DFT results

PET-MAD-S 1.6 (machine-learned potential) run on Ag2ZnSiO4 (Pc, no. 7), uniaxial strain ε = +1% along [001] (remark: without LO-TO splitting) finished: highest phonon wavenumber at q = 0 (without LO–TO splitting) = 905 1/cm
GFN1-xTB (tight binding) run on ordered Sn0.125Ge0.125Si0.75 (Pm, no. 6), under +0.75% shear between [100] and [001] (remark: without LO-TO splitting) finished: highest phonon wavenumber at q = 0 (without LO–TO splitting) = 469 1/cm
DFT-PBEsol run on Cd2GeSe4 (I-42m, no. 121) (remark: without LO-TO splitting) finished: highest phonon wavenumber at q = 0 (without LO–TO splitting) = 277 1/cm
PET-OMat-S (machine-learned potential) run on LaHfNi (P4/nmm, no. 129) (remark: without LO-TO splitting) finished: highest phonon wavenumber at q = 0 (without LO–TO splitting) = 188 1/cm
r²SCAN+rVV10 run on MgSbO2F (P2_1/m, no. 11), +2% strain along [001], no Poisson relaxation (remark: without LO-TO splitting) finished: highest phonon wavenumber at q = 0 (without LO–TO splitting) = 677 1/cm
DFT-PBEsol run on Li2GeSe3 (Imm2) (remark: without LO-TO splitting) finished: highest phonon wavenumber at q = 0 (without LO–TO splitting) = 364 1/cm
PET-MAD-S 1.6 (machine-learned potential) run on In2Ga3AlSb6 (Pmm2) (remark: without LO-TO splitting) finished: highest phonon wavenumber at q = 0 (without LO–TO splitting) = 315 1/cm
r²SCAN+D3(BJ) run on WSTe (P-6m2) (remark: without LO-TO splitting) finished: highest phonon wavenumber at q = 0 (without LO–TO splitting) = 410 1/cm
DFT-PBEsol run on Sr4NiPtCu2P4 (Imm2, no. 44), +2% biaxial strain in (001), no Poisson relaxation (remark: without LO-TO splitting) finished: highest phonon wavenumber at q = 0 (without LO–TO splitting) = 316 1/cm
DFT-PBEsol run on BaPt3Ga2 (P6/mmm, no. 191) (remark: without LO-TO splitting) finished: highest phonon wavenumber at q = 0 (without LO–TO splitting) = 225 1/cm
HSE06+D3(BJ) run on CIn4Cl6O (R3m) (remark: without LO-TO splitting) finished: highest phonon wavenumber at q = 0 (without LO–TO splitting) = 2288 1/cm
rVV10 run on PtTlF6 (C2/m, no. 12) (remark: doubtful: it relaxed to a cell whose proportions differ from the given one's by over 8%; without LO-TO splitting) finished: highest phonon wavenumber at q = 0 (without LO–TO splitting) = 543 1/cm
DFT-r2SCAN run on β-MoB2 (remark: without LO-TO splitting) finished: highest phonon wavenumber at q = 0 (without LO–TO splitting) = 913 1/cm
DFT-r2SCAN run on In5PAs4 (I-4m2), +1.2% biaxial strain in the (001) plane (remark: without LO-TO splitting) finished: highest phonon wavenumber at q = 0 (without LO–TO splitting) = 300 1/cm
rVV10 run on L12 AlCu3 (remark: without LO-TO splitting) finished: highest phonon wavenumber at q = 0 (without LO–TO splitting) = 283 1/cm
DFT-HSE06 run on γ'-MoC (P6_3/mmc, no. 194), external pressure of 4 GPa (remark: without LO-TO splitting) finished: highest phonon wavenumber at q = 0 (without LO–TO splitting) = 738 1/cm